First-principles data

* In$_2$Rh (Cmc2$_1$), -3% [001] uniaxial strain: r²SCAN density of electronic states g(E) within roughly 0.2 eV on either side of the Fermi level 0.433 states/eV per atom, strain energy 3.844 meV/atom, tension-positive uniaxial stress -1.816 GPa
* Ga$_3$AlSrBaO$_8$ (P3): HSE calculated electronic band gap 4.97 eV
* Au$_4$Se$_4$IBr$_3$ (P1): GGA-PBEsol E$_{form}$ -0.16 eV/atom
* Al2PAs (P3m1), +2.4% biaxial strain in the (0001) plane, other dimensions held: r²SCANh calculated electronic band gap 2.54 eV